With r²SCAN, we obtain for a thin (0001)-oriented layer of In3Pt2 (about 11 Å thick, with Sn for the outermost In) a DOS near EF (about ±0.2 eV) of 0.503 states/eV per atom. With HSE12s, we obtain for La2C2O (space group C2/c, #15) a DOS near EF (about ±0.2 eV) of 0.278 states/eV per atom. With LDA, we obtain for Rh2Ga2Ge (space group P-3m1) a DOS near EF (about ±0.2 eV) of 0.547 states/eV per atom. Calculations on a (110)-oriented PdRuSc2 surface (space group P4/mmm, #123) (9.1 Å film) with PBEsol yield a DOS near EF (about ±0.2 eV) of 0.647 states/eV per atom. With WC, we obtain for a (010) film of ScZrZn3 (about 13 Å thick (on the ordered crystal's own axes)) a DOS near EF (about ±0.2 eV) of 0.894 states/eV per atom. With HSE06, we obtain for a (11-20) film of IrB (about 14 Å thick) a DOS near EF (about ±0.2 eV) of 0.295 states/eV per atom. Calculations on a (100)-oriented Hf2CN surface (space group P4/nmm, #129) (6.4 Å film) with r²SCAN yield a DOS near EF (about ±0.2 eV) of 0.491 states/eV per atom. With LDA+SOC, we obtain for a 2D form of TaSe2 (space group R-3m, #166) (2 layers) a DOS near EF (about ±0.2 eV) of 0.601 states/eV per atom. With HSE12, we obtain for a (10-10)-oriented Ir2B3 surface (space group P63/mmc, #194) (8.0 Å film) a DOS near EF (about ±0.2 eV) of 0.143 states/eV per atom. With r2SCAN+SOC, we obtain for a (11-20)-oriented Ru3V2Ge2 surface (space group R3m, #160) (10.4 Å film) a DOS near EF (about ±0.2 eV) of 0.481 states/eV per atom. With HSE06, we obtain for Zn2La3 (space group I4/mmm, #139) a DOS near EF (about ±0.2 eV) of 0.671 states/eV per atom. With r2SCAN+D3(BJ), we obtain for a (11-20)-oriented ZnLa3N surface (space group R-3c, #167) (3.5 Å film) a DOS near EF (about ±0.2 eV) of 0.805 states/eV per atom. With PBEsol, we obtain for a (10-10)-oriented SnCo3Ta2 surface (space group P63/mmc, #194) (8.6 Å film) a DOS near EF (about ±0.2 eV) of 1.357 states/eV per atom. With r²SCAN, we obtain for the (110) surface of Y5RuIr4 (space group P4/mmm) (7.2 Å film) (remark: doubtful) a DOS near EF (about ±0.2 eV) of 0.577 states/eV per atom. Calculations on Au3Mg4As (space group R-3m, #166) with MS-B86bl yield a DOS near EF (about ±0.2 eV) of 0.287 states/eV per atom. With optB86b-vdW, we obtain for GaHf2N (space group R-3m, #166) a DOS near EF (about ±0.2 eV) of 0.363 states/eV per atom and an average Fermi velocity of 5.140 10⁵ m/s. With HISS, we obtain for the (110) surface of RuFe2Al3 (space group P4/mmm) (8.2 Å film) (remark: doubtful: the cells may be in different spin or electronic states, so their differences needn't come from the stated change) a DOS near EF (about ±0.2 eV) of 0.246 states/eV per atom, a spin polarization near the Fermi level of 31.02 % and a maximum local spin moment of 3.059 μ_B. Calculations on a (110)-oriented ZnCaBa surface (space group C2/m, #12) (8.5 Å film) with SCAN+rVV10 yield a DOS near EF (about ±0.2 eV) of 0.930 states/eV per atom. Calculations on a (110)-oriented Ru3Sr2O8 surface (space group C2/m, #12) (5.4 Å film) with PBEsol+SOC yield a DOS near EF (about ±0.2 eV) of 0.634 states/eV per atom, a maximum local spin moment of 0.981 μ_B and a largest absolute orbital contribution to an atom's magnetic moment of 0.038 μ_B. With LDA, we obtain for Rh3NbTi2 (space group P4/mmm, #123) a DOS near EF (about ±0.2 eV) of 0.969 states/eV per atom. Calculations on AgAu2Nb (space group R3m, #160) with N12 yield a DOS near EF (about ±0.2 eV) of 0.639 states/eV per atom and an average Fermi velocity of 5.076 10⁵ m/s. Calculations on a thin (100)-oriented layer of Rh7V3 (about 13 Å thick ({110} on the underlying cubic axes), with Au for the outermost Rh) with r²SCAN yield a DOS near EF (about ±0.2 eV) of 0.859 states/eV per atom. Calculations on a (11-20)-oriented YCaS2 surface (space group P63/mmc, #194) (7.7 Å film) with HSE06 yield a DOS near EF (about ±0.2 eV) of 0.554 states/eV per atom. Calculations on a (100)-oriented In3TiZr4 surface (space group I4/mmm, #139) (8.7 Å film) with HSE03 yield a DOS near EF (about ±0.2 eV) of 0.883 states/eV per atom.